Calculated properties

compound	system	theory	net upward shift of the molybdenum atom 14.05 fs into the trajectory [angstrom]	net upward shift of the molybdenum atom 30.96 fs into the trajectory [angstrom]	net upward shift of the molybdenum atom 46.84 fs into the trajectory [angstrom]	net upward shift of the molybdenum atom 67.02 fs into the trajectory [angstrom]	net upward shift of the molybdenum atom 88.89 fs into the trajectory [angstrom]	net upward shift of the molybdenum atom 115.78 fs into the trajectory [angstrom]
adsorbate-free Mo(100)	recoil ejection of Mo from the surface, 8.699 eV recoil of the topmost Mo atom (9 Mo-Mo bonds to the surface) at 25° to the outward normal, random open azimuth, 0.79 nm² supercell, 0 K, one trajectory	r2SCAN molecular dynamics	0.52	1.07	1.54	2.06	2.54	3.05